DFT results

Q: What does GFN1-xTB (tight binding) give for monoclinic GePb5Te6 (space group #12) (remark: without LO-TO splitting)?
A: The top zone-centre optical mode is 158 cm-1.

Task: estimate the DFT-r2SCAN result for tetragonal Fe2NiPt5 (space group #139) (-2.4% biaxial strain in the (001) plane).
Answer: computed bandgap energy 0.00 eV

Q: What does HSEsol give for orthorhombic AsK3Na6P2 (space group #71)?
A: The computed bandgap energy is 1.49 eV.

Task: estimate the BLYP result for BaLa2Ni (space group R3m).
Answer: DOS within ~0.2 eV of E_F 1.467 states/eV per atom and avg. Fermi velocity v_F 1.742 10⁵ m/s